First-principles data

We ran r2SCAN+rVV10 with HSE06 band edges on Zr on In's site in MgIn2SnAs4 (space group I-42m) and found that its (+1/0) donor level above the valence band is 0.91 eV and its (+1/0) donor level below the conduction band is 0.01 eV. When CuNbO3 (001) (space group P2_1/c) (top layer a half layer of Cu2O2, then 2 O, Nb, Nb, 2 O and Cu2O2) is calculated with r2SCAN meta-GGA, the vertical relaxation of surface copper (negative towards the centre of the slab) is -0.23 Å and the vertical relaxation of surface oxygen (negative towards the centre of the slab) is 0.09 Å. When Eu2IP (0001) (space group R-3m) (top layer a half layer of I, then Eu) is calculated with r2SCAN+rVV10, the vertical relaxation of surface iodine (negative towards the centre of the slab) is -0.08 Å. We ran HSE06 hybrid DFT on a substitutional F impurity at the Te site in α-bismuth telluride (site 3a at 0 0 0) (remark: further charges may be stable) and found that its (+1/-1) transition level above the valence band is 0.76 eV and its (+1/-1) transition level below the conduction band is 0.10 eV. We ran DD-RSH-CAM on a missing O atom in dibismuth trimolybdenum dodecaoxide (Bi2Mo3O12) (space group P2_1/c) (site 4e at 0.3 0.03 0.91) (remark: further charges may be stable) and found that its (+2/+1) double donor level above the valence band is 2.57 eV and its (+2/+1) double donor level below the conduction band is 1.90 eV. We ran r2SCAN+rVV10 with HSE06 band edges on a substitutional Ni impurity at the Zn site in zinc telluride (ZnTe) and found that its ZPL position for electron capture by a center of charge 0 is 1.19 eV, its structural relaxation energy after a defect of charge 0 captures an electron is 0.18 eV, its mean phonon energy E_ph for capture of an electron by the 0 charge state is 17 meV, its Huang–Rhys factor S (lower bound, electron capture, q = 0) is 10.2, its classical electron capture barrier for charge state 0 is 1.46 eV and its luminescence peak if a centre of charge 0 captures an electron radiatively is 1.01 eV. We ran r2SCAN with HSE06 band edges on a missing N atom in Ga3N3OZn (space group P1) (site 1a at 0.15 0.33 0.44, in equilibrium with the phases into which the crystal would decompose) (remark: further charges may be stable) and found that its formation energy ΔE_f with the Fermi level at the center of the bandgap is 1.34 eV. We ran r2SCAN meta-GGA on the (20-1) surface of NaCu2(SeO4)2(OH)2 (space group C2/m) (ending in O over O, Se and H) and found that its filled surface-state position with respect to the VB maximum is 0.14 eV and its half the trace of the surface stress tensor (tensile positive) is 0.4 N/m.